Calculated properties

orthorhombic Cu$_2$GeSe$_3$ in No. 44 | HSE06 | calculated bandgap 0.1 eV; vs observed: band gap 0.8 eV
NbOBr3 in P-421m | HSE06 | calculated bandgap 3.0 eV
Li$_5$SbSe$_4$ in No. 71 | r²SCANh | calculated bandgap 1.6 eV
KP$_2$O$_5$F in No. 1 | HSE06 | calculated bandgap 7.0 eV